First-principles data

HSE06 (partly with r²SCAN force constants) + T-matrix and Boltzmann transport run on 3C-SiC (F-43m), P on C's site, charge +1, no free-carrier scattering, 1e20 defects/cm³ (remark: the same calculation in r2SCAN missed its lab check on dopants that give free carriers; the defect's scattering is probably a little low; may not be converged in the phonon mesh) finished: kL (T = 300 K, boundary scattering length 20 nm) = 32.5 W/(m K), kL (T = 300 K, boundary scattering length 100 nm) = 78.8 W/(m K), kL (T = 300 K, boundary scattering length 1000 nm) = 164 W/(m K)